## orthorhombic Ca1 La1 Zn4 (Imm2)
HSE06 results
cell volume per atom: 22 Å^3/atom

## Sr2Li2MgO2Se2 (I4/mmm)
PBEsol results
cell volume per atom: 17 Å^3/atom

## rhombohedral ordered Ba0.5Ca0.5S (R-3m)
PBEsol results
cell volume per atom: 27 Å^3/atom

## trigonal Al1 Cu1 Ni1 Zr1 (P-3m1)
r2SCAN-L results
cell volume per atom: 15 Å^3/atom

## rhombohedral Cd1 Pb2 S5 Sn2 (R-3m)
r2SCAN+rVV10 results
cell volume per atom: 24 Å^3/atom

## rhombohedral Pb3 S4 Te1 Zn2 (R3m)
HISS results
cell volume per atom: 30 Å^3/atom

## monoclinic Cu2 Hg1 S3 Sn1 Te1 (Cm)
HSE06 results
cell volume per atom: 24 Å^3/atom

## rhombohedral B2 N1 P1 (R3m)
r²SCAN results
cell volume per atom: 9 Å^3/atom